Computed values

SrCu2F6 (space group C2/m) by r2SCAN → m* of holes at 12° from the a-axis 17 m₀
K2NaGaP2 (space group Ibam) by r2SCAN+rVV10 shifted to the HSE06 gap → calculated onset energy in excess of the band gap Eg 0.13 eV, optical absorption edge at 10 μm⁻¹ (direct transitions only) 2.65 eV, coefficient of direct absorption for 589 nm light 0.00 per μm, η_max of an ideal 0.5 μm thick solar cell (direct transitions only) 14.5 %
ZnV3O(PO4)3 (space group P21) by r2SCAN+U → EFG tensor eigenvalue Vzz for Zn -2.54 ×10²¹ V/m², (Vxx − Vyy)/Vzz at the Zn site 0.50, magnitude of the Zn quadrupole coupling constant 7.51 MHz, highest ν_NQR(Zn) 2.15 MHz
MgTe2F10 (space group Ibam, no. 72) by r2SCAN+rVV10 shifted to the HSE06 gap → RI at 589 nm (along a) 1.59, index of refraction for b-polarized light (589 nm) 1.63, n (E ∥ c, λ = 589 nm) 1.64
Al4NiHo (space group Cmcm, no. 63) by r2SCAN (remark: metallic, and in good metals electrons carry most of the heat) → bulk/shear modulus ratio 1.54, longitudinal wave velocity 5.93 km/s, vt 3.50 km/s, average sound velocity 3.88 km/s, Debye temperature θD 450 K, theoretical minimum κL 1.1 W/mK
Ag4BaGe2 (space group Cmmm, no. 65) by r2SCAN → Im ε_inter at ħω = 0.5 eV 51, Im ε_inter at ħω = 0.75 eV 36, Im ε_inter at ħω = 1 eV 24, Im ε_inter at ħω = 1.25 eV 15, Im ε_inter at ħω = 1.5 eV 11, Im ε_inter at ħω = 2 eV 12
CuCr4S8 (space group F-43m) by r2SCAN → net magnetization 0.7 Bohr magnetons per atom
CoRuAl2 (space group P4/mmm) by r2SCAN → Im ε_inter at ħω = 0.5 eV 57, Im ε_inter at ħω = 0.75 eV 39, Im ε_inter at ħω = 1 eV 26, Im ε_inter at ħω = 1.25 eV 17, Im ε_inter at ħω = 1.5 eV 12, Im ε_inter at ħω = 2 eV 16